Calculated properties

tetragonal YFe2As2 (I4/mmm) by DFT-r2SCAN => Y 4d orbital occupancy per atom 2.1, Fe 3d orbital occupancy per atom 6.7, iron 3d band centre (filled states only, Fermi level at zero) -3.13 eV, As 4s orbital occupancy per atom 1.6, arsenic 4s band centre (filled states only, Fermi level at zero) -11.92 eV, As 4p orbital occupancy per atom 4.0
orthorhombic FrYMnSe3 (Cmcm) by r²SCAN+rVV10 => Y 4d orbital occupancy per atom 1.8, Mn 3d orbital occupancy per atom 5.4, manganese 3d band centre (filled states only, valence band top at zero) -2.46 eV, Se 4p orbital occupancy per atom 4.9, selenium 4p band centre (filled states only, valence band top at zero) -1.93 eV
orthorhombic V12Ga3As (Pmmm) by DFT-r2SCAN => As 4s orbital occupancy per atom 1.5, arsenic 4s band centre (filled states only, Fermi level at zero) -12.56 eV, As 4p orbital occupancy per atom 3.8, arsenic 4p band centre (filled states only, Fermi level at zero) -4.85 eV
Rh8GeSb2 (Immm) by DFT-r2SCAN => Rh 4d orbital occupancy per atom 8.3, rhodium 4d band centre (filled states only, Fermi level at zero) -2.72 eV, Ge 4s orbital occupancy per atom 1.4, germanium 4s band centre (filled states only, Fermi level at zero) -9.64 eV, Ge 4p orbital occupancy per atom 2.7, germanium 4p band centre (filled states only, Fermi level at zero) -4.58 eV
orthorhombic Ti3Ga2Sn (Cmmm) by DFT-r2SCAN => Ti 3d orbital occupancy per atom 3.0, titanium 3d band centre (filled states only, Fermi level at zero) -1.54 eV, Ga 4s orbital occupancy per atom 1.1, gallium 4s band centre (filled states only, Fermi level at zero) -7.04 eV, Ga 4p orbital occupancy per atom 2.4, gallium 4p band centre (filled states only, Fermi level at zero) -3.48 eV
tetragonal BaAu2ZnIn (I-4m2) by DFT-r2SCAN => Ba 5p orbital occupancy per atom 6.0, barium 5p band centre (filled states only, Fermi level at zero) -13.80 eV, Au 5d orbital occupancy per atom 9.7, gold 5d band centre (filled states only, Fermi level at zero) -4.76 eV, Zn 3d orbital occupancy per atom 10, zinc 3d band centre (filled states only, Fermi level at zero) -7.50 eV
monoclinic Ba3CuSb2O9 (C2/m) by r²SCAN+U => Ba 5p orbital occupancy per atom 5.9, barium 5p band centre (filled states only, valence band top at zero) -10.32 eV, Cu 3d orbital occupancy per atom 9.1, copper 3d band centre (filled states only, valence band top at zero) -3.58 eV, Sb 5s orbital occupancy per atom 0.7, antimony 5s band centre (filled states only, valence band top at zero) -8.19 eV
C3H3NO2S2 (P21/c) by r²SCAN+rVV10 => C 2p orbital occupancy per atom 2.7, carbon 2p band centre (filled states only, valence band top at zero) -5.18 eV, H 1s orbital occupancy per atom 0.6, hydrogen 1s band centre (filled states only, valence band top at zero) -6.36 eV, O 2p orbital occupancy per atom 4.4, oxygen 2p band centre (filled states only, valence band top at zero) -3.41 eV
tetragonal Ti4Zn5 (I4/mmm) by DFT-r2SCAN => Ti 3d orbital occupancy per atom 3.2, titanium 3d band centre (filled states only, Fermi level at zero) -1.24 eV, Zn 3d orbital occupancy per atom 9.9, zinc 3d band centre (filled states only, Fermi level at zero) -7.28 eV
triclinic C10H10N2O (P-1) by r²SCAN+rVV10 => N 2p orbital occupancy per atom 3.5, nitrogen 2p band centre (filled states only, valence band top at zero) -5.03 eV
monoclinic TlAgPuBr5 (C2/c) by r²SCAN+U => Tl 6s orbital occupancy per atom 2.0, thallium 6s band centre (filled states only, valence band top at zero) -3.92 eV, Tl 6p orbital occupancy per atom 0.7, Ag 4d orbital occupancy per atom 9.9, silver 4d band centre (filled states only, valence band top at zero) -2.11 eV, Pu 6d orbital occupancy per atom 1.8
CaPd2GeSi (P4/nmm) by DFT-r2SCAN => Pd 4d orbital occupancy per atom 9.3, palladium 4d band centre (filled states only, Fermi level at zero) -3.90 eV, Ge 4s orbital occupancy per atom 1.5, germanium 4s band centre (filled states only, Fermi level at zero) -8.59 eV, Ge 4p orbital occupancy per atom 2.9, germanium 4p band centre (filled states only, Fermi level at zero) -3.31 eV